First-principles data

| compound | case | theory | remark | result |
|---|---|---|---|---|
| CoO(iPr-amd) adsorbed on Co(0001) | iPr-amd: N,N'-diisopropylacetamidinate | r2SCAN+rVV10//rev-vdW-DF2 | the same calculation in rev-vdW-DF2 missed its lab check | energy of formation from Co(s), CH4(g), NH3(g), H2O(g) and H2(g) 5.96 eV |
| SiClI on Si-terminated NbSi2(10-12) | - | rev-vdW-DF2 | this method missed its lab check; some starts fell apart, so it may be short-lived | formation energy referenced to gas-phase HCl, SiH4, HI and H2 -2.37 eV |
| cyclo[C(CH2CH3)(SiCl)CHCHCHCH] adsorbed on Ni/Si-terminated NiSi(111) | - | rev-vdW-DF2 | this method missed its lab check; the surface itself rearranges; some starts fell apart, so it may be short-lived | formation energy referenced to gas-phase CH4, SiH4, HCl and H2 4.17 eV |
| nitrogen substituting for oxygen in amorphous InGaZnO4 with a low density of 5.53 g/cm³ | O site, original bond lengths Ga–O 1.90 Å, Zn–O 2.02 and 2.12 Å, In–O 2.11 Å, EF at the CBM, referenced to ½N2 and ½O2 | HSE06 (relaxed in HSE06) | a learned potential made the glass; not checked against measurements, and a related check on crystals missed; one site in one model | defect formation energy E^f[X^q] for q = +1 5.53 eV; defect formation energy E^f[X^q] for q = 0 4.96 eV; defect formation energy E^f[X^q] for q = -1 3.66 eV |
| surface monovacancy on fcc Cu(110) | ideal bulk termination | DFT (r2SCAN) | not checked against measurements | bulk-referenced formation energy 0.34 eV |
| cyclo[C(CH2CH3)(O)CHCHCHCH]* on Ir(111) | - | rev-vdW-DF2 | this method missed its lab check | ΔE_form with CH4, H2O and H2 gases as the energy reference 5.52 eV |
| adsorbed CH3C(CH3)CH3 on Ru(0001) | - | r2SCAN+rVV10//rev-vdW-DF2 | the same calculation in rev-vdW-DF2 missed its lab check | energy of formation from CH4(g) and H2(g) 2.08 eV |
| adsorbed RhCl(PF3) on Rh(111) with preadsorbed I at 4.0 atoms/nm² | supercell area of 1.01 nm² | optB88-vdW//rev-vdW-DF2 | the same calculation in rev-vdW-DF2 missed its lab check on clean surfaces | energy of formation from Rh(s), HCl(g), HF(g), PH3(g) and H2(g) -3.19 eV; weakening of adsorption relative to the clean surface (positive if weaker) 0.24 eV |
| an O vacancy near the interface of amorphous Al2O3 on amorphous In3GaZn2O8 | 3.9 Å into the amorphous In3GaZn2O8 from interface 1, at a site bonded to 1 Ga + 2 In + 1 Zn, Fermi level at the VBM of amorphous In3GaZn2O8, against O2 molecules | hybrid DFT (HSE06) | one site in one model; the defect moves or rebonds away from this site; not converged with the cell's size; a lower structure may be missing; not checked against measurements | E^f (q = +2) -2.54 eV |
| an O vacancy near the interface of HfO2/SiO2 on Si(110) | 2.2 Å into the amorphous SiO2 from interface 2, the first interface of SiO2 with HfO2, at a site bonded to 1 Hf + 1 Si, Fermi level at the VBM of Si, against O2 molecules | HISS | one site in one model; not checked against measurements | E^f (q = +2) 7.83 eV; E^f (q = +1) 6.87 eV; E^f (q = 0) 6.43 eV |
| CH2CC on Si-terminated Mo5Si3(110) | - | r2SCAN+rVV10//rev-vdW-DF2 | the same calculation in rev-vdW-DF2 missed its lab check | energy of formation from CH4(g) and H2(g) 4.37 eV |
| BC/t-WSi2(112) (Si-terminated) | - | optB88-vdW//rev-vdW-DF2 | the same calculation in rev-vdW-DF2 missed its lab check | ΔE_form with BH3, CH4 and H2 gases as the energy reference 0.90 eV |